Simulation summary

- ordered RbCl$_{0.5}$Br$_{0.5}$ [P4/mmm], (110) face, 14.5 Å thick film: DFT-r2SCAN theoretical electronic band gap 4.66 eV
- TaNb$_{2}$AlCN$_{3}$ [Pmm2]: LAK theoretical electronic band gap 0.00 eV